DFT results

## Au3Bi5Sb (gold bismuth antimonide) in P31m, trigonal, 197Au Mössbauer resonance
r²SCAN+rVV10 results
quadrupole splitting (QS) at the Au site: 0.88 mm/s
principal component of the electric field gradient at the gold site: 8.01 ×10²¹ V/m²
asymmetry parameter of the electric field gradient at Au: 0.50

## Pd4AuIn3 in P4/mmm, 197Au Mössbauer spectrum
r²SCAN results
quadrupole splitting (QS) at the Au site: -0.44 mm/s
principal component of the electric field gradient at the gold site: -4.11 ×10²¹ V/m²
asymmetry parameter of the electric field gradient at Au: 0.00

## V5Ir2Pt4 in Pbam, 193Ir Mössbauer spectrum
r²SCAN results
quadrupole splitting (QS) at the Ir site: -0.97 mm/s
principal component of the electric field gradient at the iridium site: -5.92 ×10²¹ V/m²
asymmetry parameter of the electric field gradient at Ir: 0.62

## IrAl6Ge2 (iridium aluminum germanide) in P-62m, hexagonal, 193Ir Mössbauer resonance
r²SCAN results
quadrupole splitting (QS) at the Ir site: 2.32 mm/s
principal component of the electric field gradient at the iridium site: 15.0 ×10²¹ V/m²
asymmetry parameter of the electric field gradient at Ir: 0.00

## IrSbAs in P2_1/c, monoclinic, 193Ir Mössbauer resonance
r²SCAN results
quadrupole splitting (QS) at the Ir site: 2.33 mm/s
principal component of the electric field gradient at the iridium site: 13.7 ×10²¹ V/m²
asymmetry parameter of the electric field gradient at Ir: 0.79

## Sr-Ni-Ir-Zn compound SrNiIrZn in R3m, rhombohedral, 193Ir Mössbauer resonance
r²SCAN results
quadrupole splitting (QS) at the Ir site: 1.22 mm/s
principal component of the electric field gradient at the iridium site: 7.89 ×10²¹ V/m²
asymmetry parameter of the electric field gradient at Ir: 0.00

## CaAuScTe3 (calcium gold scandium telluride) in P2_1/m, monoclinic, 197Au Mössbauer resonance
r²SCAN+rVV10 results
quadrupole splitting (QS) at the Au site: 1.24 mm/s
principal component of the electric field gradient at the gold site: 11.0 ×10²¹ V/m²
asymmetry parameter of the electric field gradient at Au: 0.63

## Zr-Ir-Pt compound Zr2IrPt in Pmc2_1, orthorhombic, 193Ir Mössbauer resonance
r²SCAN results
quadrupole splitting (QS) at the Ir site: 2.65 mm/s
principal component of the electric field gradient at the iridium site: 17.2 ×10²¹ V/m²
asymmetry parameter of the electric field gradient at Ir: 0.02